compound  space group  system  theory  remark  E_f [eV]
tetragonal PtRh  P4/mmm  neutral B(i) center, in the rhodium-rich limit, using a cell of 32 atoms  PBE  -  -0.32
Ta3NbN4  Cmm2  neutral Ta vacancy (site 1 of 2), 32-atom cell, from the pure elements  PBE  -  3.35
monoclinic CN2Ti3  P2_1/m  neutral V(Ti) center (next to 2 C and 4 N), 24-atom cell, μi = μi(pure element)  LDA  -  5.75
tetragonal lead titanium oxide  P4mm  neutral V(Pb) center, in-plane strain: +2% biaxial, plane: (001), cell size: 40 atoms, μi = μi(pure element)  AM05  doubtful: it includes the strain energy of another functional's geometry  4.34
wurtzite magnesia  P6_3mc  neutral Cu(i) center, in the oxygen-rich limit, using a cell of 36 atoms  MACE-MPA-0 (machine-learned potential)  -  3.84
rhombohedral Ga2PSb  R3m  neutral Sb(P) center, 28-atom cell, μi = μi(pure element)  PBE  -  0.26
rhombohedral AsGa2P  R3m  neutral V(P) center (site 2 of 2), 32-atom cell, μi = μi(pure element)  PBEsol  -  3.09
Hf2S4Te2Zr  -  neutral Zr(Hf) center in a sheet, 36-atom cell, μi = μi(pure element)  r2SCAN  -  -0.06